NiNb5, (010) surface slab, thickness ≈ 13 Å, indexed as {110} in the underlying cubic cell by DFT-PBEsol -> unit-cell parameter a 3.275 Å, b lattice parameter 4.529 Å, average nearest-neighbor distance ⟨d_NN⟩ 2.671 Å, vertical height h between the lowest and highest atoms 11.01 Å
SnZr2 (P63/mmc, hexagonal) by DFT-r2SCAN -> unit-cell parameter a 5.062 Å, c-axis length 5.972 Å
Mo3WP6As2 (Cm, monoclinic), tellurium at the phosphorus position (site 2 of 6), site fraction 1/18 by DFT-r2SCAN -> unit-cell parameter a 11.43 Å, b lattice parameter 3.206 Å, c-axis length 10.23 Å, mean distance between the dopant and its 5 nearest neighbours 2.609 Å, ΔV_atom/V_atom 1.997 %
SnGe8Si3 (P1, triclinic), aluminum at the germanium position (site 6 of 8), site fraction 1/16 by DFT-r2SCAN -> unit-cell parameter a 4.010 Å, b lattice parameter 6.990 Å, c-axis length 10.68 Å, mean distance between the dopant and its 4 nearest neighbours 2.450 Å, ΔV_atom/V_atom 0.550 %
MnCoPtNi (Pmmm), Cu substituting for Pt, 1 in 8 by DFT-r2SCAN -> unit-cell parameter a 3.647 Å, b lattice parameter 3.724 Å, c-axis length 3.757 Å, mean distance between the dopant and its 12 nearest neighbours 2.593 Å, ΔV_atom/V_atom -0.986 %
GaMnGe (P4/nmm, tetragonal), lead at the germanium position, 25% Pb doping by DFT-r2SCAN -> unit-cell parameter a 4.180 Å, c-axis length 5.994 Å, mean distance between the dopant and its 9 nearest neighbours 2.858 Å, ΔV_atom/V_atom 10.23 %
D019 Ir3W (P63/mmc, hexagonal), yttrium at the tungsten position, 16.7% Y doping by DFT-r2SCAN -> unit-cell parameter a 5.538 Å, c-axis length 4.436 Å, mean distance between the dopant and its 12 nearest neighbours 2.818 Å, ΔV_atom/V_atom 1.971 %
SnIrCa (P-62m, hexagonal) by DFT-r2SCAN -> unit-cell parameter a 7.181 Å, c-axis length 4.310 Å, volumetric mass density 9.085 g cm⁻³, average nearest-neighbor distance ⟨d_NN⟩ 2.818 Å, shortest interatomic distance 2.733 Å